Computed values

compound & space group & case & method & remark & result \\
\hline
NaIn2Sn & P4/mmm & - & r²SCAN & - & mean atomic volume 25.4 Å^3/atom \\
ScOCl & Pmmn & temperature: 600, doping: 21 & a relaxation time of 10 fs in r²SCAN with spin-orbit coupling & - & doping-optimized n-type power factor at 600 K for a 10 fs scattering time 36.0 μW/(cm K²); p-type PF_max (600 K, τ = 10 fs) 43.8 μW/(cm K²) \\
La3Cu4P4O2 & I4/mmm & - & r²SCAN & - & Fermi velocity (RMS average) 4.10 10⁵ m/s; ratio of the second-smallest to the smallest plasma frequency 3.3 \\
Na4O(NO2)2 & Fmmm & - & HSE & - & calculated E_g (direct) 2.42 eV \\
NdOBr & P4/nmm & temperature: 300 & r²SCAN+rVV10 & - & κ_lat along the highest-conductivity axis (T = 300 K, r2SCAN+rVV10) 7.8 W m-1 K-1; κ_L (avg., isotopically pure, 300 K, r2SCAN-BTE) 5.94 W m-1 K-1; r2SCAN BTE 4ph share of heat-carrying phonon scattering at T = 300 K 9 %; cutoff MFP giving half of the total lattice thermal conductivity at 300 K by the BTE with the r2SCAN meta-GGA 17.9 nm \\
BaCo2Ta8Se8 & P42/m & - & GGA-PBEsol & - & formation energy -0.74 eV/atom \\
RbTi2(PO4)3 & R-3c & - & r²SCAN+rVV10 & - & total magnetic moment per atom 0.00 μB/atom \\
CaAl2Ge2 & P-3m1 & - & GGA-PBEsol & - & square-wire resistivity ρ (w = 8 nm, T = 300 K) 99.2 micro-ohm cm \\
Li2HfCl6 & R-3 & - & r²SCAN+D4 & - & formation energy -2.17 eV/atom \\
Ca2ThSb2I2 & R-3m & carriers: electrons & a calculation of masses (PBEsol's bands fitted to HSE06's, without spin-orbit coupling) & - & effective mass m* of electrons along the axis of smallest mass from the HSE06 hybrid functional 0.32 mₑ; largest principal electron effective mass (HSE06) 1.98 mₑ; electron density-of-states effective mass (HSE06) 1.50 mₑ; assured DOS mass m_d* for electrons from HSE06 1.50 mₑ; electron complexity factor (HSE06) 6.1; assured Fermi surface complexity factor for electrons from HSE06 6.1 \\
Sc2(CN2)3 & R32 & - & r²SCAN & - & crystal density 2.33 g/cm3; ΔE vs. competing phases 57 meV per atom; cohesive energy 6.23 eV/atom \\
YRu2Si2 & I4/mmm & - & PBEsol, at 300 K with vibrations & - & atomic volume at 300 K with phonon contributions (PBEsol) 16.39 Å^3/atom \\
Fr2SnBi2 & Cccm & - & HSE & - & calculated bandgap energy 0.38 eV \\
Li2TiF6 & P42/mnm & - & r²SCAN & - & electronic part of the relative permittivity (ε_el) 2.37; frequency of the lowest Γ-point optical mode 69 1/cm; highest Γ-point phonon frequency including LO–TO splitting 719 1/cm; ω_min of the polar optical modes 213 1/cm; Δn(0) 0.030 \\
KBa4Zn2Al3Bi & P-6m2 & - & r²SCAN & - & formation energy -0.44 eV/atom \\
Ni2BeSi & Fm-3m & element: Ni & r²SCAN, harmonic & - & r2SCAN frequency of the lowest optical mode at Γ (negative values denote imaginary frequencies) 204 1/cm; highest Γ-point phonon frequency without LO-TO splitting (r2SCAN) 411 1/cm; r2SCAN frequency of the softest cell-doubling mode (imaginary shown as negative) 109 1/cm; r2SCAN most negative phonon frequency (0 if no imaginary modes) 0 1/cm; maximum phonon energy ħω_max (r²SCAN) 433 1/cm; mode-averaged phonon frequency ω_avg from the r2SCAN meta-GGA 275 1/cm \\
Ca2AlSiH2 & R3m & - & r²SCAN+rVV10 & - & total magnetic moment per atom 0.00 μB/atom \\
K3SbTe3 & P213 & - & r²SCAN+rVV10 & - & crystal density 3.78 g/cm3; ΔE vs. competing phases -56 meV per atom; cohesive energy 2.80 eV/atom \\
SrMgSnS4 & I-4 & - & r²SCAN & - & electron effective mass m* 0.59 mₑ \\
PbY2Te4 & P2/m & - & r²SCAN+rVV10 & - & crystal density 6.02 g/cm3; ΔE vs. competing phases 35 meV per atom; cohesive energy 4.42 eV/atom \\
BaGeF6 & R-3m & - & r²SCAN, of the electrons alone, at long wavelengths & - & refractive index 1.500; Δn 0.026 \\
Sr2PtAs & Fm-3m & - & r²SCAN & - & crystal density 7.13 g/cm3; ΔE vs. competing phases 300 meV per atom; cohesive energy 3.93 eV/atom; DOS at the Fermi level 0.81 per eV per atom \\
Tl4SrV2O8 & I41/a & - & r²SCAN+rVV10 & without LO-TO splitting & highest-frequency Γ mode without LO–TO splitting 854 1/cm \\
CaHfSiO5 & C2/c & - & r²SCAN & - & formation energy -3.47 eV/atom \\
Li4CuCl5 & Cmmm & - & r²SCAN+rVV10 & - & crystal density 2.73 g/cm3; cohesive energy 3.51 eV/atom \\
Li3H2F & P-3m1 & - & r²SCAN & - & formation energy -1.36 eV/atom \\
Ag2Cu3AuI6 & P-4m2 & - & optB86b-vdW & - & total magnetic moment per atom 0.00 μB/atom \\
YCo4B & P6/mmm & - & r²SCAN & - & crystal density 7.54 g/cm3; cohesive energy 5.07 eV/atom \\
TaSeBr2 & Cmcm & - & rev-vdW-DF2 & - & total magnetic moment per atom 0.00 μB/atom \\
Sr3O2(O2) & Imm2 & - & DD-r²SCANH with spin-orbit coupling & - & minimum direct energy gap less the fundamental gap with the dielectric-dependent hybrid DD-r²SCANH 0.00 eV \\
Mg3Hg2Cd & Pmma & - & r²SCAN & - & crystal density 7.85 g/cm3; cohesive energy 1.37 eV/atom; DOS at the Fermi level 0.314 per eV per atom \\
LiVMo3O12 & Pm & - & r²SCAN+rVV10 & - & calculated bandgap energy 2.75 eV \\